Computed values

Task: estimate the AM05 result for LiCa₅Zn₅Sn in Imm2 (remark: doubtful: the cell and its end members may not have kept one structure).
Answer: ΔE_mix vs. Immm Ca₆Zn₅Sn and Immm Li₆Zn₅Sn 22.43 meV atom⁻¹